First-principles data

formula	case	theory	remark	result
adsorbed AlFI2 on Al/Ni-terminated NiAl(110)	-	rev-vdW-DF2	a bond is so stretched that an adsorbate may be little more than its pieces; some starts fell apart, so it may be short-lived	shortest adsorbate-to-substrate Al–Ni bond distance 2.30 Å; shortest adsorbate-surface Al-Al bond length 2.76 Å; shortest adsorbate-to-substrate F–Al bond distance 1.97 Å; shortest adsorbate-to-substrate I–Ni bond distance 2.67 Å; shortest adsorbate-to-substrate I–Al bond distance 2.94 Å; Al-F bond length of the adsorbed species 1.80 Å
AlEt3 adsorbed on bare Ni(111)	molecular adsorbate, areal density 1.20 nm⁻²	rev-vdW-DF2	at best metastable, as a reacted form is lower in r2SCAN+rVV10	shortest Al(adsorbate)-Ni(surface) bond length 2.35 Å